Measurements on Si (Fd-3m) find a band gap of 1.11 eV (diamond structure). Calculations on diamond cubic Si (Fd-3m) with GW (G0W0@PBE) yield a calculated electronic band gap of 1.04 eV. Calculations on the point defect F_O in ZrO₂ (zirconium dioxide) (Ccce) (25% F doping, +1.5% biaxial strain in the (110) plane) with DFT-PBE (remark: doubtful: the moment doesn't fit the electron count, so bands are partly filled on this k-mesh) yield a M_tot per cell of 0.578 Bohr magnetons and a largest local magnetic moment (spin contribution) of 0.156 Bohr magnetons. With PET-OMat-S+D3(BJ) (machine-learned potential), we obtain for ScIn₄AlN₆ (Pm) a polycrystalline shear modulus in the Voigt-Reuss-Hill approximation of 101.2 GPa, a VRH-averaged elastic modulus E of 255.2 GPa, a max. Γ phonon freq. (computed cell) of 620.9 cm^-1, an enthalpy of mixing ΔH_mix from the P2/m end members Sc₅AlN₆ and In₅AlN₆ of 27.77 meV per atom, a Hill-averaged Poisson ratio of 0.261 and an aggregate compressional wave velocity V_P of 6.581 km s⁻¹. With PET-OMAD-S (machine-learned potential), we obtain for Pb substituting for Sb in Bi5Sb3 (R3m) (1 in 12) a ΔE_sub of 0.23 eV. As measured, AlN (P63mc) has an ionisation energy of 9.5 eV (air-exposed epitaxial film, unchanged after sputter and anneal, synchrotron ARUPS). With DFT-r2SCAN, we obtain for a (110)-oriented surface of AlN (aluminum nitride) (F4̄3m) (slab thickness = 6.2 Å) an ionisation energy of 5.89 eV. Calculations on a (001)-oriented surface of PdNi (Pmmn) (slab thickness = 10.8 Å) with vdW-DF-cx yield a vacuum work function of 4.60 eV. With DFT (LDA), we obtain for SnTe (tin(II) telluride) (R3̄m) (+0.75% biaxial strain in the (0001) plane) a calculated electronic gap between occupied and empty levels of 0.000 eV. With DFT-PBEsol, we obtain for NbSiC₂ (P3m1) a heat of formation of -0.01 eV/atom. Calculations on the point defect Te_S× in ordered PbS₀.₈Te₀.₂ (I4/m) (30-atom supercell, elemental reference states) with DFT (LDA) yield a ΔE_f of 0.66 eV. Experiment gives In2O3 (Ia-3) an ionisation energy of 8.15 eV. Calculations on the (0001) surface of corundum-type In2O3 (R-3c) (7.4 Å film) with PBE+D3(BJ) yield an ionisation energy of 6.43 eV. With RPBE, we obtain for Zr2InC MAX phase (P63/mmc) a density of states N(E) averaged over approximately E_F ± 0.4 eV of 0.328 states/eV per atom. With EAM (force field), we obtain for CoNi₄ (C2/m) a polycrystalline shear modulus in the Voigt-Reuss-Hill approximation of 80.82 GPa, a VRH-averaged elastic modulus E of 210.8 GPa, a Hill-averaged Poisson ratio of 0.304, an aggregate compressional wave velocity V_P of 5.676 km s⁻¹, a transverse elastic wave velocity in the polycrystal of 3.012 km s⁻¹ and a θ_D from elastic constants of 451.3 K. Experiment gives bulk ZnTe (F-43m) a band gap of 2.26 eV (bulk). With PBE0@PBE, we obtain for a (110)-oriented surface of ZnTe (zinc telluride) (F4̄3m) (slab thickness = 4.3 Å) a calculated direct band gap of 3.997 eV. With PBE+D3(BJ), we obtain for S substituting for Te (site 2 of 3) in As2Te3 (C2/m) (1 in 18) a cell parameter a of 14.16 Å, a lattice parameter b of 3.997 Å, a lattice parameter c of 9.644 Å, an average distance from the dopant site to its 5 nearest neighbors of 2.866 Å and a ΔV/V (per-atom volumes) of -0.999 %. When BN (cubic, F-43m) is measured, the electron affinity is -0.3 eV. With DFT (LDA), we obtain for a sheet of BN (P-6m2) (3 layers) an EA of 1.76 eV. With PET-MAD-S 1.6 (machine-learned potential), we obtain for Sb₂AsNF (C2/m) an atomic volume of 21.1 Å³ per atom. In experiments on Ag (Fm-3m), the shear modulus is 29 GPa (polycrystal, cast block, average over directions, torsion), the Young's modulus is 75.8 GPa (298 K), the C11 is 124 GPa (A1, single crystal, 298 K, adiabatic), the C12 is 93 GPa (cubic, single crystal, 298 K, adiabatic), the C44 is 45.4 GPa (fcc, single crystal, 298 K, adiabatic) and the Poisson's ratio is 0.37 (fcc). With SevenNet-l3i5 (machine-learned potential), we obtain for Ag (elemental silver) (Fm3̄m) a polycrystalline shear modulus in the Voigt-Reuss-Hill approximation of 21.59 GPa, a VRH-averaged elastic modulus E of 60.13 GPa, a second-order elastic constant C11 of 111.1 GPa, a second-order elastic constant C12 of 84.26 GPa, a second-order elastic constant C44 of 29.71 GPa and a Hill-averaged Poisson ratio of 0.393. With optB88-vdW, we obtain for a (112̄0)-oriented surface of TiSiC₂ (P6₃mc) (slab thickness = 4.8 Å) an ionisation energy of 4.43 eV. Calculations on Mo₃ReS₄Te₄ (Pm) with DFT (LDA) yield a density of states N(E) averaged over approximately E_F ± 0.4 eV of 0.240 states/eV per atom. With DFT-PBE, we obtain for a (001)-oriented surface of rock-salt niobium monocarbide (slab thickness = 13.4 Å) a nearest-neighbor distance averaged over all atoms of 2.181 Å, a vertical distance between the film's topmost and bottommost nuclei of 11.28 Å and a smallest interatomic separation of 2.075 Å. With DFT-PBE, we obtain for the point defect Ga_Sn in ordered Si₀.₅Ge₀.₃₇₅Sn₀.₁₂₅ (R3m) (on 1 of 4 sublattice sites) a cell parameter a of 4.019 Å, a lattice parameter c of 39.67 Å, an average distance from the dopant site to its 4 nearest neighbors of 2.443 Å and a ΔV/V (per-atom volumes) of -1.507 %. With DFT-PBEsol, we obtain for CsKAgBiI₆ (F4̄3m) a hole effective mass m_h* harmonically averaged over directions of 0.304 m₀. With SevenNet-0 (machine-learned potential), we obtain for LaYSc₂O₆ (R3) a second-order elastic constant C44 of 40.01 GPa and a max. Γ phonon freq. (computed cell) of 592.9 cm^-1. With PBE+D3, we obtain for ordered In₀.₅Al₀.₅GaO₃ (R3) (remark: doubtful: it includes the strain energy of another functional's geometry) an enthalpy of mixing ΔH_mix from the R3 end members InAl₃O₆ and InGa₃O₆ of 3.400 meV per atom.